Task: estimate the DFT (r2SCAN) result for MoN6W5 in Imm2, orthorhombic.
Answer: electronic DOS in a window of about ±0.4 eV centered on the Fermi energy 0.383 states/eV per atom

Task: estimate the DFT-PBE result for O4TiV in P-421m, tetragonal (under biaxial strain of +1.5% in the (001) plane).
Answer: electronic DOS in a window of about ±0.4 eV centered on the Fermi energy 0.391 states/eV per atom, spin polarization P close to the Fermi level 92.73 %, maximum local spin moment 0.937 μB, strain energy per atom 5.138 meV atom⁻¹ and half-trace of the in-plane stress tensor (compression negative) 5.151 GPa

Task: estimate the DFT (r2SCAN) result for BaGePt in P213, cubic.
Answer: electronic DOS in a window of about ±0.4 eV centered on the Fermi energy 0.259 states/eV per atom

Task: estimate the LDA (VWN) result for ClMgPV in P4/mmm, tetragonal (under biaxial strain of -2.25% in the (001) plane) (remark: doubtful).
Answer: electronic DOS in a window of about ±0.4 eV centered on the Fermi energy 0.701 states/eV per atom